DFT results

According to r2SCAN+rVV10, monoclinic CuMnF4 [C2/m] has a calculated least direct gap of 0.38 eV.
According to HSE06+D3, monoclinic Pb5S2Br6 [C2/m] has a calculated least direct gap of 2.53 eV, a density of 6.71 g/cm³ and an energy above competing phases of 19 meV/atom.
According to r2SCAN, RbVWO6 [Cc] (no spin) has a calculated least direct gap of 2.92 eV.
According to HSE06, hexagonal lanthanum hydroxide [P6_3/m] has a calculated least direct gap of 5.41 eV.
According to r2SCANh, NaAlSe2 [I4/mcm] has a calculated least direct gap of 3.83 eV, a density of 3.74 g/cm³ and an energy above competing phases of 24 meV/atom.
According to r2SCAN, monoclinic Na2MgSiO4 [Pc] has a calculated least direct gap of 4.66 eV.
At the PBE level, RbAgHfTe3 [P21/m] shows a calculated least direct gap of 0.35 eV.
At the r2SCAN+U level, monoclinic Na2Ca3V2F12 [Cm] shows a calculated least direct gap of 2.87 eV.